formula	space group	theory	result
C<sub>10</sub>H<sub>8</sub>Cl<sub>2</sub>HgN<sub>2</sub>S<sub>2</sub>	C2/c, no. 15	r2SCAN+rVV10	number of electrons in occupied 2p states per N atom 3.6; centroid of the occupied N 2p PDOS (E<sub>VBM</sub> = 0) -3.96 eV; number of electrons in occupied 1s states per H atom 0.7; centroid of the occupied H 1s PDOS (E<sub>VBM</sub> = 0) -5.71 eV; number of electrons in occupied 5d states per Hg atom 9.9; centroid of the occupied Hg 5d PDOS (E<sub>VBM</sub> = 0) -5.15 eV
C<sub>8</sub>H<sub>2</sub>O<sub>4</sub>Cl<sub>4</sub>	P2<sub>1</sub>/c, no. 14	r2SCAN+rVV10	number of electrons in occupied 3p states per Cl atom 5.0; centroid of the occupied Cl 3p PDOS (E<sub>VBM</sub> = 0) -3.12 eV